DFT results

Crystal & Space group & Case & Theory & Remark & Result \\
\hline
ordered ZrSe$_{1.5}$Te$_{0.5}$ & Cm & (100) plane strained biaxially by +1%, remaining dimensions unchanged & r²SCAN+D3(BJ) & - & mean nearest-neighbour (NN) spacing 2.726 Å; d$_{min}$(Zr–first shell) 2.678 Å; maximum distance from Zr to its first-shell neighbors 2.915 Å \\
Co2ZrSi2 & I4/mmm & +0.75% shear strain between [100] and [001] & GGA-PBEsol & - & mean nearest-neighbour (NN) spacing 2.346 Å; d$_{min}$(Si–first shell) 2.217 Å; maximum distance from Si to its first-shell neighbors 2.343 Å \\
ordered PdGe$_{0.5}$Si$_{0.5}$ & P2$_1$/m & (010) plane strained biaxially by +2.25%, remaining dimensions unchanged & GGA-PBEsol & - & mean nearest-neighbour (NN) spacing 2.475 Å; d$_{min}$(Ge–first shell) 2.538 Å; maximum distance from Ge to its first-shell neighbors 2.920 Å \\
NbTi$_3$O$_8$ & Immm & (001) plane strained biaxially by -1.5%, remaining dimensions unchanged & GGA-PBEsol & - & mean nearest-neighbour (NN) spacing 1.945 Å; d$_{min}$(Ti–first shell) 1.922 Å; maximum distance from Ti to its first-shell neighbors 1.980 Å \\
CaAgScN$_2$ & R3m & same cell size and shape as CaTlScN$_2$ & GGA-PBEsol & - & mean nearest-neighbour (NN) spacing 2.215 Å; average of the 3 shortest interatomic distances from the Ag site 2.289 Å \\
Ge3S5Se & P3m1 & on the lattice of Sn3S5Se & PBE+D3(BJ) & - & mean nearest-neighbour (NN) spacing 2.524 Å; average of the 6 shortest interatomic distances from the Ge site 2.529 Å \\
Fe$_3$Co$_3$Pb$_2$C$_2$ & Pmmm & (100) plane strained biaxially by +1.5%, remaining dimensions unchanged & GGA-PBEsol & - & mean nearest-neighbour (NN) spacing 2.101 Å; d$_{min}$(Fe–first shell) 1.923 Å; maximum distance from Fe to its first-shell neighbors 1.968 Å \\
Ni$_6$CdAlC$_2$ & P4/mmm & same cell size and shape as Ni$_6$ZnAlC$_2$ & GGA-PBE & - & mean nearest-neighbour (NN) spacing 2.031 Å; average of the 12 shortest interatomic distances from the Cd site 2.750 Å \\
YLaAl2O6 & P21/c & on the lattice of YLuAl2O6 & r²SCAN & - & mean nearest-neighbour (NN) spacing 1.823 Å; average of the 4 shortest interatomic distances from the La site 2.298 Å \\
Ge4SSe3 & Pm & -2.4% biaxial strain in the (001) plane, other dimensions held & rev-vdW-DF2 & - & mean nearest-neighbour (NN) spacing 2.526 Å; d$_{min}$(Ge–first shell) 2.441 Å; maximum distance from Ge to its first-shell neighbors 2.612 Å \\
NbW2CN2 & C2 & +1.5% shear strain between [100] and [010] & GGA-PBEsol & - & mean nearest-neighbour (NN) spacing 2.173 Å; d$_{min}$(C–first shell) 2.168 Å; maximum distance from C to its first-shell neighbors 2.208 Å \\
Pd$_5$Al$_3$ & Pbam & (010) plane strained biaxially by +3%, remaining dimensions unchanged & GGA-PBEsol & - & mean nearest-neighbour (NN) spacing 2.573 Å; d$_{min}$(Pd–first shell) 2.508 Å; maximum distance from Pd to its first-shell neighbors 3.009 Å \\
Co$_3$NiSi$_8$ & C2/m & [100] axis strained by +2%, remaining dimensions unchanged & GGA-PBE & - & mean nearest-neighbour (NN) spacing 2.327 Å; d$_{min}$(Si–first shell) 2.321 Å; maximum distance from Si to its first-shell neighbors 2.378 Å \\
Ru$_5$Si$_3$ & Pbam & (001) plane strained biaxially by +1.6%, remaining dimensions unchanged & GGA-PBEsol & - & mean nearest-neighbour (NN) spacing 2.437 Å; d$_{min}$(Si–first shell) 2.397 Å; maximum distance from Si to its first-shell neighbors 3.149 Å \\
ordered AuCl$_{0.6}$Br$_{0.4}$ & Immm & - & GGA-PBEsol & doubtful & mean nearest-neighbour (NN) spacing 2.659 Å; lattice parameter a 4.111 Å; lattice parameter b 6.032 Å \\
KSrNbTaO$_6$ & F$\bar{4}$3m & same cell size and shape as KSrNbBiO$_6$ & r²SCAN & - & mean nearest-neighbour (NN) spacing 2.251 Å; average of the 6 shortest interatomic distances from the Ta site 2.072 Å \\
Nb$_2$Co$_2$CuAg & Pmma & applied [100]–[010] shear of +3% & GGA-PBEsol & - & mean nearest-neighbour (NN) spacing 2.482 Å; d$_{min}$(Ag–first shell) 2.490 Å; maximum distance from Ag to its first-shell neighbors 2.526 Å \\
Heusler LiNi$_2$Sn & - & same cell size and shape as MnNi$_2$Sn & GGA-PBE & - & mean nearest-neighbour (NN) spacing 2.623 Å; average of the 8 shortest interatomic distances from the Li site 2.623 Å \\
CaMnAsBi & I-4m2 & on the lattice of BaMnAsBi & GGA-PBE & - & mean nearest-neighbour (NN) spacing 2.984 Å; average of the 12 shortest interatomic distances from the Ca site 3.635 Å \\
spinel hafnium(IV) nitride & - & - & LDA & doubtful & mean nearest-neighbour (NN) spacing 2.087 Å; lattice parameter a 8.937 Å \\
InBP$_2$ & P$\bar{4}$m2 & (001) plane strained biaxially by +4.5%, remaining dimensions unchanged & r²SCAN & - & mean nearest-neighbour (NN) spacing 2.292 Å; d$_{min}$(In–first shell) 2.511 Å; maximum distance from In to its first-shell neighbors 2.538 Å \\
ordered GeSe$_{0.5}$Te$_{0.5}$ & Cm & applied [100]–[010] shear of +2.4% & r²SCAN & - & mean nearest-neighbour (NN) spacing 2.654 Å; d$_{min}$(Se–first shell) 2.601 Å; maximum distance from Se to its first-shell neighbors 3.281 Å \\
SnSSe & - & two-dimensional (2D) nanosheet, same cell size and shape as WSSe & GGA-PBE & - & mean nearest-neighbour (NN) spacing 2.572 Å; height difference Δz between the highest and lowest atoms 6.614 Å; average of the 6 shortest interatomic distances from the Sn site 2.665 Å \\
Ti$_4$Al$_2$CN & P$\bar{3}$m1 & [1$\bar{1}$00] axis strained by -1.5%, remaining dimensions unchanged & GGA-PBEsol & - & mean nearest-neighbour (NN) spacing 2.249 Å; d$_{min}$(Ti–first shell) 2.055 Å; maximum distance from Ti to its first-shell neighbors 2.078 Å \\
Pt4S3Se5 & P3m1 & +4.5% shear strain between [0001] and [1-100] & rev-vdW-DF2 & - & mean nearest-neighbour (NN) spacing 2.477 Å; d$_{min}$(Se–first shell) 2.505 Å; maximum distance from Se to its first-shell neighbors 2.531 Å \\
VMoSe$_2$Te$_2$ & P3m1 & same cell size and shape as WMoSe$_2$Te$_2$ & rev-vdW-DF2 & - & mean nearest-neighbour (NN) spacing 2.584 Å; average of the 6 shortest interatomic distances from the V site 2.594 Å \\
SnSi$_2$ & P3m1 & same cell size and shape as GeSi$_2$ & GGA-PBE & - & mean nearest-neighbour (NN) spacing 2.363 Å; average of the 4 shortest interatomic distances from the Sn site 2.452 Å \\
ScInAl$_2$O$_6$ & R3 & (11$\bar{2}$0) plane strained biaxially by +2%, remaining dimensions unchanged & GGA-PBEsol & - & mean nearest-neighbour (NN) spacing 1.941 Å; d$_{min}$(Sc–first shell) 2.071 Å; maximum distance from Sc to its first-shell neighbors 2.203 Å \\
NdNiPdAl$_3$ & P6$_3$/mmc & (0001) plane strained biaxially by -1.5%, remaining dimensions unchanged & GGA-PBEsol & - & mean nearest-neighbour (NN) spacing 2.628 Å; d$_{min}$(Ni–first shell) 2.545 Å; maximum distance from Ni to its first-shell neighbors 2.545 Å \\
WSSe & - & sheet, -1% biaxial strain in its plane & GGA-PBE & - & mean nearest-neighbour (NN) spacing 2.459 Å; height difference Δz between the highest and lowest atoms 3.276 Å; d$_{min}$(W–first shell) 2.420 Å; maximum distance from W to its first-shell neighbors 2.536 Å \\
ordered PtS$_{0.5}$Se$_{1.5}$ & P2$_1$/m & [001] axis strained by -1.5%, remaining dimensions unchanged & PBE+D3(BJ) & - & mean nearest-neighbour (NN) spacing 2.453 Å; d$_{min}$(Pt–first shell) 2.397 Å; maximum distance from Pt to its first-shell neighbors 2.521 Å \\
Pb$_4$HfZrSn$_2$O$_{12}$ & Amm2 & (100) plane strained biaxially by +1%, remaining dimensions unchanged & GGA-PBEsol & - & mean nearest-neighbour (NN) spacing 2.132 Å; d$_{min}$(O–first shell) 1.981 Å; maximum distance from O to its first-shell neighbors 2.246 Å \\